Calculated properties

formula; symmetry; system; functional; remark; result
TiRhNi2; I4/mmm, No. 139; at 4.5 GPa; r²SCAN; -; volume 12.2 Å³ per atom
Hf2Ti2O; P4/mmm, No. 123; under uniaxial strain of +2% in the [110] direction; GGA-PBEsol; without LO-TO splitting; top optical phonon 502 cm⁻¹
L12 CrNi3; Pm-3m; +2% uniaxial strain along [001], other dimensions held; r²SCAN; -; lowest optical phonon at the zone centre (negative if imaginary) 208.3 cm⁻¹
Cd2Hg3Te5; R3m, No. 160; (0001) plane strained biaxially by -1%; GGA-PBEsol; without LO-TO splitting; top optical phonon 154 cm⁻¹
Hf3SnSe5Te3; P3m1; -; HSE06; -; computed band gap 0.00 eV
K2GaBiO4; P2/m, No. 10; -; r²SCAN; -; hole mass (harmonic mean over directions) 1.033 m_e
gamma-TeO2; P212121; -1.2% uniaxial strain along [100]; r²SCAN; -; "energy relative to the unstrained cell 0.430 meV/atom; uniaxial stress, positive in tension -0.713 GPa"
InPb; P4/mmm, No. 123; fixed InSn cell; HISS; -; lowest optical phonon at the zone centre (negative if imaginary) 28.11 cm⁻¹
SrFe2Sb2; P-3m1, No. 164; -; PET-OMat-S (machine-learned potential); without LO-TO splitting; top optical phonon 247 cm⁻¹
TlSiP; R3m, No. 160; -; PET-MAD-S 1.6 (machine-learned potential); -; "elastic constant C44 27.66 GPa; Poisson's ratio (Hill average) 0.286; longitudinal speed of sound in a polycrystal 4.259 km/s; transverse speed of sound in a polycrystal 2.329 km/s; elastic Debye temperature 265.3 K"
Ba2CuNiO4; C2/m; -; SevenNet-l3i5+D3(BJ) (machine-learned potential); -; volume 15.8 Å³ per atom
Cu2CdSnSeTe3; Cm; +1.5% uniaxial strain along [010]; r²SCAN; -; "lattice constant a 8.699 Å; lattice constant b 8.841 Å; lattice constant c 7.399 Å; density 5.886 g/cm³; mean distance to the nearest neighbour 2.551 Å; shortest distance from Se to its first shell of neighbours 2.444 Å"
As4Se3; R-3m; -; vdW-DF-cx; -; volume 22.1 Å³ per atom
AsTe3; P4/mmm, No. 123; -; N12; -; volume 28.2 Å³ per atom
CB4Cl6O; R3m, No. 160; at 3 GPa; r2SCAN+D3(BJ)-ATM; -; computed smallest direct gap 4.394 eV
Cu2HgPbS4; I-42m, No. 121; at 1 GPa; WC; -; computed band gap 0.00 eV
Nb2GaC; R3m; -; r²SCAN; -; "resistivity times mean free path, ρλ (in the basal plane) 9.825 10⁻¹⁶ Ω m²; resistivity times mean free path, ρλ (along c) 37.26 10⁻¹⁶ Ω m²"
LaPrSc2Pt4Zn2; C222; -; HSE06; -; computed band gap 0.00 eV
Rb4AuI3; Cmmm, No. 65; -; r²SCAN; -; "lowest optical phonon at the zone centre (negative if imaginary) 22.68 cm⁻¹; mean electronic relative permittivity 2.835; long-wavelength refractive index (mean over directions) 1.684"
Na3MnH6; R-3, No. 148; (11-20) plane strained biaxially by -2.4%; AM05; -; largest spin moment on one atom 2.116 μB
Lu4SnC2As; P-6m2; -; PET-OMat-S (machine-learned potential); -; volume 19.9 Å³ per atom
Na4SeS; Pmmn, No. 59; periodic 2/2 multilayer; PET-MAD-S 1.6+D3(BJ) (machine-learned potential); -; volume 23.7 Å³ per atom
rock-salt beryllium telluride; -; -; rSCAN; -; volume 19.3 Å³ per atom
Ti3Te5Se; R3, No. 146; -; optB88-vdW; -; volume 27.6 Å³ per atom
Ga2AlInP4; Cm, No. 8; -; AK13; -; "mean electronic relative permittivity 9.230; long-wavelength refractive index (mean over directions) 3.038"
Cd2Si; Fm-3m, No. 225; -; LDA; -; "elastic constant C44 18.77 GPa; Poisson's ratio (Hill average) 0.385; longitudinal speed of sound in a polycrystal 3.713 km/s; transverse speed of sound in a polycrystal 1.605 km/s; elastic Debye temperature 196.0 K"
SnGeSi; C2/m, No. 12; (100) plane strained biaxially by -2.4%; r²SCAN; doubtful: the gap is so narrow that the bands may be crossed or inverted; computed smallest direct gap 0.517 eV
HfSnO4; Cmmm, No. 65; +1% (001) biaxial strain, out-of-plane dimension fixed; HSE06; -; computed smallest direct gap 3.963 eV
NaLiAu2F8; C2/m, No. 12; (001) plane strained biaxially by +2.4%; HSE06; without LO-TO splitting; top optical phonon 613 cm⁻¹
Hf3Zr2TiAu3Cu3; Cmm2, No. 35; -; HSE06; -; energy of formation -0.34 eV per atom
Li2TlAsI6; R-3, No. 148; under uniaxial strain of +1% in the [0001] direction; HSE06; -; computed smallest direct gap 2.737 eV
ZrSi2C3; Imm2, No. 44; -; PBE0-1/3; -; computed band gap 2.32 eV